Simulation summary

| crystal | system | functional | remark | result |
|---|---|---|---|---|
| MoF5⁻ formation through loss of neutral OH in DEA to gaseous MoF5(OH) | - | CCSD(T)//ωB97X-D3(BJ) | not checked against measurements; a large triples correction | 0 K thermochemical threshold energy -0.50 eV |
| isolated Cu(ads) at step B (triangular microfacet) of Ru(0001) | - | r2SCAN+rVV10 | this method missed its lab check on barriers; the slab's magnetism may be an artefact | terrace migration energy for hopping, upper terrace 0.130 eV; ledge diffusion barrier, hopping at the foot of the step 0.481 eV |
| amorphous InGaZnO4 of low density (5.24 g/cm³) | O atom (bonded to 2 Ga and 1 Zn; 3.74 Å from the defect) at an O vacancy holding one H (charge -1; as H on metal; the missing O was bonded to 2 In and 2 Zn; nearest metals In at 1.5 Å, In at 2.1 Å, Zn at 2.5 Å, Zn at 2.6 Å and Ga at 3.9 Å) | LAK on r2SCAN geometries | such values missed their lab check; a learned potential made the glass; metals trap two of the electrons, and in HSE06 such forms are almost never as stable as charge +1 | C_Q(¹⁷O) 3.60 MHz |
| polar tetragonal (P4mm) BaTiO3(001) slab between the (001) faces of two short-circuited platinum electrodes | 21 cation planes thick, ending in TiO2, fcc Pt strained to fit the film, abrupt single-domain model | spin-polarized r2SCAN+rVV10 on geometries relaxed without spin | the same calculation in HSE06 missed its lab check; carriers spilled into the film in r2SCAN+rVV10, so barriers and fields reflect a pinned band edge, not the interface | φBn at the interface where P points from the electrode into the film 0.34 eV; electron Schottky barrier height with polarization pointing toward the interface -0.25 eV; Φp (P pointing away from the interface) 1.87 eV; depth of the valence-band maximum below the electrode Fermi level (P toward the interface) 2.47 eV |
| α-quartz O2Si | N_O-Al_Si associate, charge 0, spin 1, about C1 symmetry, nucleus: O with 2 Si at 1.59 to 1.62 Å, 2.61 Å from the atom with the most spin | DD-PBE0 on HSE06 geometries | - | isotropic hyperfine interaction with the oxygen-17 nucleus -9.07 MHz; electron–nuclear dipolar coupling constant T for ¹⁷O (A∥ = A_iso + 2T) -2.41 MHz; ¹⁷O NQCC -5.26 MHz; ∫(ρ↑ − ρ↓) dV over the atom's Voronoi cell 0.029 electrons |
| 4H-CSi | H_i-C_i associate, 4H polytype, charge 0, spin 1/2, about Cs symmetry, nucleus: C with 1 H at 1.09 Å, 1 C at 1.40 Å and 2 Si at 1.81 Å, part of the defect, 1.4 Å from the atom with the most spin | DFT-HSE06 | - | ¹³C Fermi contact term a -10.5 MHz; anisotropic ¹³C HFC A_aniso (A∥ = A_iso + 2A_aniso) 8.71 MHz; ∫(ρ↑ − ρ↓) dV over the atom's Voronoi cell 0.064 electrons; Np↑ − Np↓ in the atom's PAW sphere 0.035 electrons |
| gaseous HfMeF2 | name: difluoro(methyl)hafnium | CCSD(T)//ωB97X-D3(BJ) | not checked against measurements | IE_v 7.70 eV; IP_ad 7.32 eV; electron affinity at the fixed neutral geometry 0.98 eV; adiabatic electron affinity Eea 1.05 eV; vertical detachment energy of the anion 1.09 eV |
| bare Ge(100), with buckled dimers (p(2×2)) | C atom (bonded to 2 C and N) of intact adsorbed aniline, coverage 0.78 per nm² | r2SCAN on r2SCAN+rVV10 geometries | - | ground-state QTAIM charge of C 0.14 e |